First-principles data

optB88-vdW//rev-vdW-DF2 run on NH2NH* on Ir(111) at an EtCp precoverage of 1.9 nm⁻², A = 1.61 nm² (remark: the same calculation in rev-vdW-DF2 missed its lab check on clean surfaces; the clean surface's cell may differ in width) finished: ΔE_ads relative to the clean surface (positive = weaker adsorption) = 0.48 eV
RPBE//rev-vdW-DF2 run on MoO2Br on Mo(110) with 10.7 preadsorbed O atoms per nm², A = 1.12 nm² (remark: the same calculation in rev-vdW-DF2 missed its lab check on clean surfaces; the layer rearranges into a higher form than its reference, and a lower one may exist; an adsorbed state may be short-lived; the layer has a lower arrangement that the search missed) finished: ΔE_ads relative to the clean surface (positive = weaker adsorption) = 1.85 eV
r2SCAN+rVV10//rev-vdW-DF2 run on Sc(acac)3 adsorbed on Al/Sc-terminated Al3Sc(111) precovered with 4.9 CH3 per nm², 2.03 nm² cell, acac: acetylacetonate (remark: the same calculation in rev-vdW-DF2 missed its lab check on clean surfaces; it binds differently on the clean surface) finished: ΔE_ads relative to the clean surface (positive = weaker adsorption) = 1.48 eV
optB88-vdW//rev-vdW-DF2 run on AlH(CH3) adsorbed on an Al/Ni-terminated NiAl(110) slab already carrying 2.4 dmap per nm², 1.64 nm² cell, dmap: 1-dimethylamino-2-propoxide (remark: the same calculation in rev-vdW-DF2 missed its lab check on clean surfaces; the layer has a lower arrangement that the search missed; the clean surface's cell may differ in width) finished: ΔE_ads relative to the clean surface (positive = weaker adsorption) = -0.69 eV
r2SCAN+rVV10//rev-vdW-DF2 run on SiH3 adsorbed on Co/Si-terminated CoSi(100) precovered with 1.3 iPr-amd per nm², 1.56 nm² cell, iPr-amd: N,N'-diisopropylacetamidinate (remark: the same calculation in rev-vdW-DF2 missed its lab check on clean surfaces; the slab's lower magnetic state isn't used; the clean surface's cell may differ in width) finished: ΔE_ads relative to the clean surface (positive = weaker adsorption) = -0.14 eV
RPBE//rev-vdW-DF2 run on atomic Cl adsorbed on Ni/Si-terminated NiSi(111) precovered with 1.3 iPr-amd per nm², 1.54 nm² cell, iPr-amd: N,N'-diisopropylacetamidinate (remark: the same calculation in rev-vdW-DF2 missed its lab check on clean surfaces; the clean surface's cell may differ in width) finished: ΔE_ads relative to the clean surface (positive = weaker adsorption) = 0.07 eV
RPBE//rev-vdW-DF2 run on CH3CH(CH3)OH adsorbed on the MeCp-precovered Rh(111) surface (1.9 MeCp/nm²), A = 1.57 nm² (remark: the same calculation in rev-vdW-DF2 missed its lab check on clean surfaces; the clean surface's cell may differ in width; it binds differently on the clean surface) finished: ΔE_ads relative to the clean surface (positive = weaker adsorption) = 0.21 eV
RPBE//rev-vdW-DF2 run on HCO on Ru(0001) with 11.8 preadsorbed F atoms per nm², A = 1.02 nm² (remark: the same calculation in rev-vdW-DF2 missed its lab check on clean surfaces; an adsorbed state may be short-lived) finished: ΔE_ads relative to the clean surface (positive = weaker adsorption) = 1.18 eV
r2SCAN+rVV10//rev-vdW-DF2 run on Al(CH3)2 adsorbed on Al-terminated RuAl(100) precovered with 1.9 chd per nm², 1.61 nm² cell, chd: 1,3-cyclohexadiene (remark: the same calculation in rev-vdW-DF2 missed its lab check on clean surfaces; the program warned about an electronic state; the clean surface's cell may differ in width) finished: ΔE_ads relative to the clean surface (positive = weaker adsorption) = -0.38 eV
rev-vdW-DF2 run on Co(tmeda) adsorbed on Al/Co-terminated CoAl(110) precovered with 5.5 AlCl per nm², 0.91 nm² cell, tmeda: tetramethylethylenediamine (remark: this method missed its lab check on clean surfaces; an adsorbed state may be short-lived; it binds differently on the clean surface) finished: ΔE_ads relative to the clean surface (positive = weaker adsorption) = 0.73 eV
rev-vdW-DF2 run on Cu(P(CH3)3)(acac) adsorbed on Al-terminated θ-CuAl2(001) precovered with 8.2 O per nm², 1.83 nm² cell, acac: acetylacetonate (remark: this method missed its lab check on clean surfaces; the surface itself rearranges; the layer rearranges into a lower form than its reference; it may split as it lands; a bond is so stretched that an adsorbate may be little more than its pieces; the search may have missed a lower arrangement of the layer; it binds differently on the clean surface) finished: ΔE_ads relative to the clean surface (positive = weaker adsorption) = 0.10 eV
optB88-vdW//rev-vdW-DF2 run on SiH2I2 adsorbate on delta-Ni2Si(100) indexed with b < a < c, Ni termination, precovered with CH2CHCH2 at 2.9 nm⁻², A = 1.05 nm² (remark: the same calculation in rev-vdW-DF2 missed its lab check on clean surfaces; the layer rearranges into a higher form than its reference, and a lower one may exist; it may split as it lands; an adsorbate has partly split; an adsorbed state may be short-lived) finished: ΔE_ads relative to the clean surface (positive = weaker adsorption) = 1.14 eV
r2SCAN+rVV10//rev-vdW-DF2 run on SiH2I adsorbed at 4.8 CH3 nm⁻² precoverage on the Si-terminated tetragonal WSi2(112) surface, A = 1.24 nm² (remark: the same calculation in rev-vdW-DF2 missed its lab check on clean surfaces; the surface itself rearranges; an adsorbed state may be short-lived) finished: ΔE_ads relative to the clean surface (positive = weaker adsorption) = 0.61 eV
RPBE//rev-vdW-DF2 run on Si2H6 on Si-terminated TaSi2(10-12) with 7.9 Br atoms per nm² preadsorbed, A = 1.53 nm² (remark: the same calculation in rev-vdW-DF2 missed its lab check on clean surfaces; the surface itself rearranges; it may split as it lands; an adsorbate has partly split; the layer has a lower arrangement that the search missed; may include a further rebuilding of the surface; it binds differently on the clean surface) finished: ΔE_ads relative to the clean surface (positive = weaker adsorption) = 0.61 eV
optB88-vdW//rev-vdW-DF2 run on SiH3N(CH3)2 adsorbed on the silicon-terminated (112) face of tetragonal MoSi2 already covered with 8.1 chlorine atoms per square nanometer, A = 1.24 nm² (remark: the same calculation in rev-vdW-DF2 missed its lab check on clean surfaces; the surface itself rearranges; the layer has a lower arrangement that the search missed; may include a further rebuilding of the surface; it binds differently on the clean surface) finished: ΔE_ads relative to the clean surface (positive = weaker adsorption) = 0.64 eV
rev-vdW-DF2 run on SiH2I2 adsorbed on Si-terminated PtSi(011) (axes b < a < c) precovered with 3.8 CH3 per nm², A = 1.58 nm² (remark: this method missed its lab check on clean surfaces; it binds differently on the clean surface) finished: ΔE_ads relative to the clean surface (positive = weaker adsorption) = 0.00 eV
optB88-vdW//rev-vdW-DF2 run on SiCl4 adsorbed on Si-terminated IrSi(011) (axes b < a < c) precovered with 19.1 Ir per nm², 1.57 nm² cell (remark: the same calculation in rev-vdW-DF2 missed its lab check on clean surfaces; the surface itself rearranges; it binds differently on the clean surface) finished: ΔE_ads relative to the clean surface (positive = weaker adsorption) = -0.16 eV
r2SCAN+rVV10//rev-vdW-DF2 run on SiH3N(CH3)2 adsorbed on a MnP-type RhSi(011) slab (axes b < a < c), Si-terminated and precovered with 10.1 F per nm², A = 1.58 nm² (remark: the same calculation in rev-vdW-DF2 missed its lab check on clean surfaces; the surface itself rearranges; the layer rearranges into a lower form than its reference; it may split as it lands; an adsorbed state may be short-lived; the layer has a lower arrangement that the search missed; may include a further rebuilding of the surface; it binds differently on the clean surface) finished: ΔE_ads relative to the clean surface (positive = weaker adsorption) = 0.96 eV
optB88-vdW//rev-vdW-DF2 run on Si2H6 adsorbed on Si-terminated CoSi2(111) precovered with 3.4 acac per nm², 1.49 nm² cell, acac: acetylacetonate (remark: the same calculation in rev-vdW-DF2 missed its lab check on clean surfaces; the layer has a lower arrangement that the search missed; the clean surface's cell may differ in width) finished: ΔE_ads relative to the clean surface (positive = weaker adsorption) = 0.04 eV
RPBE//rev-vdW-DF2 run on HI/NbSi2(10-12) (Si-terminated, Si precoverage 9.8 nm⁻²), A = 1.53 nm² (remark: the same calculation in rev-vdW-DF2 missed its lab check on clean surfaces; an adsorbed state may be short-lived; it binds differently on the clean surface) finished: ΔE_ads relative to the clean surface (positive = weaker adsorption) = 0.06 eV
RPBE//rev-vdW-DF2 run on Ti(N(CH3)2)4 adsorbed on Si-terminated C54-TiSi2(111) precovered with 13.2 H per nm², 1.82 nm² cell (remark: the same calculation in rev-vdW-DF2 missed its lab check on clean surfaces; the surface itself rearranges; the layer rearranges into a lower form than its reference; the layer has a lower arrangement that the search missed; the search may have missed a lower arrangement of the layer; may include a further rebuilding of the surface; the clean surface was searched harder than the layer) finished: ΔE_ads relative to the clean surface (positive = weaker adsorption) = -0.10 eV